When the reaction O-H* + LaCp3 → O-La(C5H5)2* + CpH (first ligand exchange) on hydroxylated Al₂O₃(0001) of the α phase, with 15.3 bridging OH groups per nm² (1.37 nm² cell) is calculated with r²SCAN+rVV10 (remark: not checked against measurements; a ligand has slipped in that state), the adsorption energy before reaction (negative if bound) is -1.47 eV.
When the etch step (*Ge)2(*GeF)GeF + Br2(g) → (*Ge)2GeBrF + *GeBrF (Br2 breaking the Ge-Ge dimer bond) on fluorine-passivated Ge(100)-2×1 surface with one fluorine atom on each dimer atom (1.28 nm² cell) is calculated with HSE06-D3(BJ)//r²SCAN+rVV10 with a ωB97M-V cluster correction (remark: not checked against measurements), the adsorption energy before reaction (negative if bound) is -0.26 eV and the reaction energy (from the separated reactants to the product) is -2.83 eV.
When the ligand transfer F* + AlCl2(CH3) → Cl* + AlFCl(CH3), which hands Cl to a top Si atom (originally bonded to 3 O and 1 F) on amorphous SiO2 with 4.1 F per nm² (1.45 nm² cell) is calculated with ωB97M-V//r²SCAN+rVV10 (remark: not checked against measurements; one patch of a glass that a learned potential made; the surface is metastable, as it has a lower form), the adsorption energy before reaction (negative if bound) is -0.87 eV, the reaction energy (from the separated reactants to the separated products) is 0.30 eV, the reaction energy (from the separated reactants to the adsorbed products, before desorption) is -0.77 eV and the desorption energy of the gaseous product is 1.08 eV.
When the ligand transfer F* + AlCl(CH3)2 → CH3* + AlFCl(CH3), which hands CH3 to a top Sc atom (originally bonded to 5 F; already with 1 CH3 in place of as many F) on 5-fold site on the ScF₃(100) surface (1.62 nm² cell) is calculated with r²SCAN+rVV10 (remark: not checked against measurements), the adsorption energy before reaction (negative if bound) is -2.38 eV.
When the etch step (*Si)(*SiH)2SiBr + Br2(g) → (*Si)(*SiH)SiBr2 + *SiHBr (Br2 breaking the Si-Si chain bond) on H/Si(110) at a coverage of one H on every top-layer Si atom (1.25 nm² cell) is calculated with rev-vdW-DF2//r²SCAN+rVV10 (remark: not checked against measurements), the adsorption energy before reaction (negative if bound) is -0.38 eV and the reaction energy (from the separated reactants to the product, at the best site found) is -0.59 eV.
When the reaction NH2(g) + H* → NH3(g) (abstraction by a radical) at a surface N atom on InN(0001̄):H (H on three top atoms in four, 1.30 nm² cell) is calculated with RPBE//r²SCAN+rVV10 (remark: not checked against measurements), the adsorption energy before reaction (negative if bound) is -0.24 eV, the reaction energy (from the separated reactants to the separated products) is -0.23 eV, the reaction energy (from the separated reactants to the adsorbed products, before desorption) is -0.33 eV and the desorption energy of the gaseous product is 0.10 eV.
We ran rev-vdW-DF2//r²SCAN+rVV10 on the ligand transfer F* + SiCl2(CH3)2 → Cl* + SiFCl(CH3)2, which hands Cl to a top In atom (originally bonded to 3 O and 3 F) on fluorinated (111) surface of cubic bixbyite In₂O₃, 3.4 F atoms/nm² (1.78 nm² cell) (remark: not checked against measurements; the reagent may bind far more strongly at the surface's O) and found that its adsorption energy before reaction (negative if bound) is -0.36 eV.
When the reaction N-H* + In(acac)3 → N-In(acac)2* + Hacac (first ligand exchange) on (0001) surface of β-Si₃N₄ covered with NH₂ (6.0 nm⁻²) and NH (6.0 nm⁻²) (1.50 nm² cell) is calculated with RPBE//r²SCAN+rVV10 (remark: not checked against measurements), the adsorption energy before reaction (negative if bound) is 1.06 eV, the reaction energy (from the separated reactants to the separated products) is 1.44 eV, the reaction energy (from the separated reactants to the separated products, at the best site found) is 1.11 eV, the reaction energy (from the separated reactants to the adsorbed products, before desorption) is 2.23 eV and the desorption energy of the gaseous product is -0.79 eV.
When the etch step (*C)2(*CH)CH + HF(g) → (*C)(*CH)CHF + *CH (HF breaking the C-C back bond) on dimer-reconstructed diamond(100)-(2×1) capped with one H per dimer atom (1.01 nm² cell) is calculated with HSE06-D3(BJ)//r²SCAN+rVV10 (remark: not checked against measurements), the adsorption energy before reaction (negative if bound) is -0.10 eV and the reaction energy (from the separated reactants to the product) is 3.46 eV.
We ran HSE06-D3(BJ)//r²SCAN+rVV10 on the etch step (*Ge)2(*SiH)Ge• + HCl(g) → (*Ge)2(*SiH)GeCl + H(g) (the dangling bond taking Cl from HCl) on Si₀.₅Ge₀.₅(100)-2×1 with one H saturating the dangling bond of each dimer atom (1.22 nm² cell) (remark: not checked against measurements; one random arrangement of the alloy) and found that its adsorption energy before reaction (negative if bound) is -0.26 eV, its reaction energy (from the separated reactants to the separated products) is 0.72 eV, its reaction energy (from the separated reactants to the adsorbed products, before desorption) is 0.73 eV and its desorption energy of the gaseous product is -0.01 eV.
We ran rev-vdW-DF2//r²SCAN+rVV10 on the ligand transfer F* + CF3COOH → CF3COO* + HF, which hands CF3COO to a top La atom (originally bonded to 9 F) on (0001) surface of LaF₃ (1.33 nm² cell) (remark: not checked against measurements) and found that its adsorption energy before reaction (negative if bound) is -0.92 eV, its reaction energy (from the separated reactants to the separated products) is -0.15 eV, its reaction energy (from the separated reactants to the adsorbed products, before desorption) is -0.77 eV and its desorption energy of the gaseous product is 0.62 eV.
We ran r²SCAN+rVV10 on the reaction O-H* + Ta(NMe2)5 → O-Ta(NMe2)4* + HNMe2 (first ligand exchange) on amorphous InGaZnO4 with 6.9 OH per nm² (1.16 nm² cell) (remark: not checked against measurements; one patch of a glass that a learned potential made) and found that its adsorption energy before reaction (negative if bound) is -1.90 eV.
When the reaction H2(g) + Cl* → H* + HCl(g) (exchange with a surface group; the molecule's H atom bonds to the surface group's Cl atom, and the rest of the molecule stays on the surface) at a surface Al atom on otherwise clean AlN(10-10) (a neighbouring N bears H, 1.23 nm² cell) is calculated with r²SCAN+rVV10 (remark: not checked against measurements), the adsorption energy before reaction (negative if bound) is -0.32 eV and the reaction energy (from the separated reactants to the separated products) is 2.46 eV.
We ran RPBE//r²SCAN+rVV10 on the etch step CH2F2(g) → CH2F (on 1 Hf and 1 O) + F (on 2 Hf), with the surface's Hf-O parted (CH2F2 breaking its C-F bond) on clean (001)-oriented slab of monoclinic HfO₂ (1.06 nm² cell) (remark: not checked against measurements; the surface is metastable, as it has a lower form) and found that its adsorption energy before reaction (negative if bound) is 0.01 eV and its reaction energy (from the separated reactants to the product) is -2.17 eV.
We ran RPBE//r²SCAN+rVV10 on the ligand transfer O* + COF2 → O-COF* + F*, which hands F to a top Mg atom (originally bonded to 5 O) on bare MgO(100) (1.41 nm² cell) (remark: not checked against measurements) and found that its adsorption energy before reaction (negative if bound) is -0.49 eV and its reaction energy (from the separated reactants to the product) is -0.24 eV.
We ran rev-vdW-DF2//r²SCAN+rVV10 on the etch step (*N)(*O)2SiF + HF(g) → (*O)2SiF2 + *NH (HF breaking the Si-N back bond) on amorphous Si₂N₂O surface with 1.7 NH₂/nm², 3.4 OH/nm² and 3.4 NH/nm² (at the Si that starts bonded to F at 1.59, O at 1.62, O at 1.62 and N at 1.70 Å, whose 1.70 Å bond breaks, 1.18 nm² cell) (remark: not checked against measurements; one patch of a glass that a learned potential made; one site of one small amorphous model; the surface is metastable, as it has a lower form) and found that its adsorption energy before reaction (negative if bound) is -0.79 eV.
When the ligand transfer F* + Sn(acac)2 → acac* + SnF(acac), which hands acac to a top Hf atom (originally bonded to 6 F) on amorphous HfOF2 (1.39 nm² cell) is calculated with RPBE//r²SCAN+rVV10 (remark: not checked against measurements; one site of one small amorphous model), the adsorption energy before reaction (negative if bound) is 0.26 eV, the reaction energy (from the separated reactants to the separated products) is -0.47 eV, the reaction energy (from the separated reactants to the adsorbed products, before desorption) is -0.16 eV and the desorption energy of the gaseous product is -0.31 eV.
When the ligand transfer F* + HfCl4 → Cl* + HfFCl3, which hands Cl to a top Li atom (originally bonded to 5 F) on (100) surface of LiF (1.18 nm² cell) is calculated with HSE06-D3(BJ)//r²SCAN+rVV10 (remark: not checked against measurements), the adsorption energy before reaction (negative if bound) is -1.30 eV and the reaction energy (from the separated reactants to the separated products) is -0.02 eV.
We ran rev-vdW-DF2//r²SCAN+rVV10 on the ligand transfer F* + AlH(CH3)2 → H* + AlF(CH3)2, which hands H to a top Ga atom (originally bonded to 5 F) on GaF3(01-12) at its fivefold site (2.01 nm² cell) (remark: not checked against measurements) and found that its adsorption energy before reaction (negative if bound) is -2.57 eV, its reaction energy (from the separated reactants to the separated products) is -0.81 eV, its reaction energy (from the separated reactants to the adsorbed products, before desorption) is -2.87 eV and its desorption energy of the gaseous product is 2.05 eV.
We ran HSE06-D3(BJ)//r²SCAN+rVV10 on the reaction OH* + AcOH → OAc* + H2O (surface group's replacement) on hydroxylated anatase TiO₂(001) with 4.7 terminal OH/nm² (1.28 nm² cell) (remark: not checked against measurements) and found that its adsorption energy before reaction (negative if bound) is -0.96 eV, its reaction energy (from the separated reactants to the separated products) is 0.04 eV, its reaction energy (from the separated reactants to the separated products, at the best site found) is -0.14 eV, its reaction energy (from the separated reactants to the adsorbed products, before desorption) is -0.60 eV and its desorption energy of the gaseous product is 0.64 eV.
When the etch step *Ta + *OH + HBr(g) → *Ta-Br + H2O(g) (HBr turning OH into H2O) on amorphous Ta2O5 with 4.7 OH per nm² (at a site with one Ta that starts bonded to O at 1.86, O at 1.90, O at 1.93, O at 1.97, O at 2.16 and O at 2.17 Å, 1.27 nm² cell) is calculated with rev-vdW-DF2//r²SCAN+rVV10 (remark: not checked against measurements; one patch of a glass that a learned potential made; the surface is metastable, as it has a lower form), the adsorption energy before reaction (negative if bound) is -0.40 eV, the reaction energy (from the separated reactants to the separated products) is -0.30 eV, the reaction energy (from the separated reactants to the separated products, at the best site found) is -0.48 eV and the reaction energy (from the separated reactants to the adsorbed products, before desorption) is -0.51 eV.
We ran rev-vdW-DF2//r²SCAN+rVV10 on the reaction H2S → SH* + H* (dissociative adsorption) on clean (001) facet of monoclinic WO₃ (1.08 nm² cell) (remark: not checked against measurements) and found that its adsorption energy before reaction (negative if bound) is -0.78 eV and its reaction energy (from the separated reactants to the product) is 0.21 eV.
When the reaction CH4(g) + H* → CH3* + H2(g) (exchange with a surface group; the two bonds swap partners) at a surface Si atom on H-covered 3C-SiC(001) 2×1 surface (1.52 nm² cell) is calculated with RPBE//r²SCAN+rVV10 (remark: not checked against measurements), the adsorption energy before reaction (negative if bound) is 0.06 eV, the reaction energy (from the separated reactants to the separated products) is 0.62 eV, the reaction energy (from the separated reactants to the adsorbed products, before desorption) is 0.63 eV and the desorption energy of the gaseous product is -0.01 eV.
When the reaction SiH2Cl2 → SiH2Cl* + Cl* (dissociative adsorption) on bare wurtzite ZnO(10-10) (1.34 nm² cell) is calculated with rev-vdW-DF2//r²SCAN+rVV10 (remark: not checked against measurements; includes a rearrangement of the surface), the adsorption energy before reaction (negative if bound) is -2.41 eV.